DFT results

- θ-Al2O3 (space group C2/m), Hf on Al's site next to a vacancy of Al, charge -1, spin 1/2, on the Al site with 4 O at a mean 1.77 Å and the Al site with 6 O at a mean 1.93 Å, about Cs symmetry: PBEsol on HSE06 geometries spin population summed over all Al atoms -0.01 electrons, spin population summed over all Hf atoms 0.00 electrons, spin population summed over all O atoms 1.01 electrons
- wurtzite aluminium nitride, Sc–Ge complex (Sc_Al–Ge_Al), charge 0, spin 1/2, about C1 symmetry: r²SCAN on HSE06 geometries (remark: this charge is never the stable one) spin population summed over all Al atoms 0.14 electrons, spin population summed over all Ge atoms 0.24 electrons, spin population summed over all N atoms 0.43 electrons, spin population summed over all Sc atoms 0.20 electrons